Calculated properties

Formula; Symmetry; Case; Functional; Calculated band gap [eV]
Cl3CsGa; Pm-3m, cubic; -; LDA; 0.0
alpha-diplatinum silicide; -; uniaxial [110] strain of +2%; HSE06; 0.0
ordered Ba0.5Sr0.5O2; C2/m, monoclinic; pressurized to 16 GPa; evGW@r2SCAN; 5.1
AlH6K2Li; Fm-3m, cubic; -; DSH; 4.6